| Compound | Symmetry | System | Theory | Remark | Result | observed |
|---|---|---|---|---|---|---|
| α-caesium perrhenate | - | - | HSE06@PBE | - | calculated VBM–CBM gap 5.94 eV | - |
| AlN | P42/mnm | In substituting for Al, 1 in 32 | GW (G₀W₀@PBEsol) | - | calculated maximum bandgap in the neighbourhood of the Fermi energy 4.990 eV; calculated HOMO-LUMO gap 4.990 eV | undoped AlN (hexagonal): band gap = 6.1 eV (single crystal, 6 K, m-plane crystal, exciton energy plus estimated 71 meV binding energy, polarized reflection) |
| Ta₃Mo | Fm-3m | (110) face, slab thickness = 6.9 Å | r2SCAN meta-GGA | - | average nearest-neighbor distance ⟨dNN⟩ 2.766 Å; vertical distance between the film's topmost and bottommost nuclei 4.671 Å; minimum distance between any two atoms 2.745 Å | - |
| BaAl2S4 | I422 | (100) surface, 3.8 Å film | r2SCAN meta-GGA | - | electron affinity (EA) 2.58 eV | - |
| Ba₂SrV₃O₉ | P-3m1 | - | DFT (PBEsol) | - | DOS within ~0.4 eV of EF 0.355 states/eV per atom | - |
| In₂Ga₂AlAs₅ | I-4m2 | neutral gallium vacancy, 30-site supercell, all Δμ = 0 relative to the elemental phases | DFT-LDA | doubtful: it includes the strain energy of another functional's geometry | ΔEf 3.63 eV | - |
| Au₄In₂SnSb | Pmm2 | - | DFT (PBEsol) | - | calculated VBM–CBM gap 0.00 eV | - |
| Pt₆Cu₅Al | Cmmm | (010) face, slab thickness = 17.6 Å | MVS | - | work function φ 4.89 eV | - |
| RbMgBi | P4/nmm | - | HSE06 hybrid DFT | - | average volume per atom 36.1 Å3/atom | - |
| BaAgSn | P4/nmm | (100) face, slab thickness = 4.9 Å | r2SCAN+SOC | doubtful | DOS within ~0.2 eV of EF 0.469 states/eV per atom | - |
| 2H-niobium(IV) selenide | P6₃/mmc | - | PBEsol+DMFT | - | maximum long-time d-shell magnetic moment in the paramagnetic phase 0.288 μ_B; max. instantaneous d moment 1.714 μ_B | - |
| Ge₄SSe₂Te | Pm | two-dimensional (2D) nanosheet, 2L | r2SCAN+rVV10 | doubtful | VBM depth below vacuum 4.80 eV | - |